Calculated properties

r2SCAN meta-GGA run on BaZnOTe (P63mc) finished: magnetization M = 0.00 μB per atom
HSE06 hybrid DFT run on Mo3AlMgLiO12 (#148) finished: magnetization M = 0.00 μB per atom
r2SCAN meta-GGA run on lithium copper nickel oxide Li5Cu2Ni3O10 (#2) finished: magnetization M = 0.00 μB per atom
HSE06 hybrid DFT run on HgAg2SiSe4 (#121) finished: magnetization M = 0.00 μB per atom
r2SCAN+rVV10 run on Ga2Cu2TeS3 (#5) finished: magnetization M = 0.00 μB per atom
r2SCAN meta-GGA run on Nb6GeC3 (P21/m) finished: magnetization M = 0.00 μB per atom
r2SCAN+U run on ferrous aluminate (#141) finished: magnetization M = 0.00 μB per atom
r2SCAN+rVV10 run on calcium nickel oxide Ca2Ni3O8 (#12) finished: magnetization M = 0.00 μB per atom
r2SCAN meta-GGA run on radium strontium titanium oxide RaSrTi2O6 (#107) finished: magnetization M = 0.00 μB per atom
r2SCAN+rVV10 run on Cd3AsCl3 (Pnma) finished: magnetization M = 0.00 μB per atom
r2SCAN meta-GGA run on scandium aluminum oxide Sc3Al5O12 (#148) finished: magnetization M = 0.00 μB per atom
r2SCAN meta-GGA run on Sc6CN2 (#12) finished: magnetization M = 0.00 μB per atom
HSE06 hybrid DFT run on InAg2BSe4 (#82) finished: magnetization M = 0.00 μB per atom
r2SCAN meta-GGA run on intermetallic YAg3 (#139) finished: magnetization M = 0.00 μB per atom
r2SCAN meta-GGA run on intermetallic Hf2MoAl3 (#63) finished: magnetization M = 0.00 μB per atom
r2SCAN+rVV10 run on erbium gallium sulfide Er2GaS (#63) (remark: 4f moments left out) finished: magnetization M = 0.00 μB per atom